DFT results

* MoCo4Pt (space group F-43m): LDA bulk modulus 305 GPa
* ZrTe$_{3}$Se (space group #40): PBEsol lowest optical phonon at the zone centre (negative if imaginary) 57.75 cm⁻¹
* NbPt3 (space group Pmmn): HSE06 calculated band gap 0.00 eV
* Sm-Ni-In compound Sm$_{2}$Ni$_{2}$In (space group #65): SOGGA11 density of states within about 0.2 eV of the Fermi level 3.151 states/eV per atom, spin polarisation near the Fermi level 80.67 %, largest spin moment on one atom 5.346 μB
* Au-Cu compound Au$_{6}$Cu$_{5}$ (space group #71): MACE-MPA-0 (machine-learned potential) volume 15.9 Å³/atom
* Rh-Ni compound RhNi$_{4}$ (space group #139): PBEsol density of states within about 0.2 eV of the Fermi level 1.633 states/eV per atom, spin polarisation near the Fermi level -53.01 %, shear modulus (Hill average) 109.6 GPa, Young's modulus (Hill average) 284.1 GPa, elastic constant C11 391.5 GPa, elastic constant C12 125.2 GPa
* AuSn2Sb3 (space group Cc): PET-OMat-S (machine-learned potential) shear modulus (Hill average) 12.84 GPa, Young's modulus (Hill average) 34.79 GPa, Poisson's ratio (Hill average) 0.355, longitudinal speed of sound in a polycrystal 3.016 km/s, transverse speed of sound in a polycrystal 1.429 km/s, elastic Debye temperature 146.1 K
* Ru-Co-Al compound RuCo$_{4}$Al$_{5}$ (space group #65), under biaxial strain of -2.4% in the (001) plane: r²SCAN (remark: doubtful) energy relative to the unstrained cell 18.20 meV/atom
* aluminum monosulfide (space group #164): HSE06+D3 volume 22.2 Å³/atom
* Sc2GeAt2 (space group R-3m): r2SCAN+D3(BJ) volume 29.7 Å³/atom
* Hg$_{2}$Zn$_{4}$SeTe$_{5}$ (space group #156): HSE06 volume 30.0 Å³/atom
* HfZrIr$_{2}$Co$_{2}$Cd$_{2}$ (space group #115): r²SCAN energy of formation -0.29 eV/atom